Computed values

According to r²SCAN, Na4ZnO3 (310) [Cc] has a surface energy σ of 0.68 J/m^2.
According to r2SCAN+rVV10, Cs4Ta2S11 (012) [Pca2_1] has a surface energy σ of 0.30 J/m^2.
According to r²SCAN, NbFeSb (110) [F-43m] (NM calculation) has a surface energy σ of 2.12 J/m^2.
At the r²SCAN level, MgZn2O3 (010) [Cmc2_1] shows a surface energy σ of 1.23 J/m^2.
At the r²SCAN level, the (010) surface of PbCuScS3 [Cmcm] (remark: may be polar) shows a surface energy σ of 1.03 J/m^2.
According to r²SCAN, the (10-10) surface of TbScSe2 [P-3m1] has a surface energy σ of 0.82 J/m^2.
At the r2SCAN+rVV10 level, PoTe (01-11) [P3_221] shows a surface energy σ of 0.32 J/m^2.
At the PBEsol level, ScHf3Be4Ge4 (11-20) [P-6m2] shows a surface energy σ of 2.23 J/m^2.
According to r2SCAN+rVV10, MgAs2 (211) [I4_122] (remark: may be polar) has a surface energy σ of 0.79 J/m^2.
At the r²SCAN level, chalcopyrite ZnSnN2 (111) (remark: may be polar) shows a surface energy σ of 1.93 J/m^2.
According to r²SCAN, the (100) surface of CdSbAs [Pna21] has a surface energy σ of 0.32 J/m^2.
At the r²SCAN level, RuGa2Al (112) [P4_2/mnm] shows a surface energy σ of 1.58 J/m^2.
At the r²SCAN level, the (11-3) surface of RuP4 [C2/c] (remark: may be polar) shows a surface energy σ of 1.48 J/m^2.
At the r²SCAN level, β-HfMo2O8 (001) shows a surface energy σ of 0.59 J/m^2.
At the r²SCAN level, TaMo2 (01-12) [P-3m1] shows a surface energy σ of 3.19 J/m^2.
At the r²SCAN level, Ta2W2B (101) [Cmcm] shows a surface energy σ of 3.29 J/m^2.